{"compound": "Mg2Au3Bi(110) surface", "space_group": "P4/mmm", "system": "4.7 Å thick film", "method": "HSE06", "remark": "doubtful", "near-Fermi-level density of states (DOS, window half-width ≈ 0.2 eV) [states/eV per atom]": 0.453}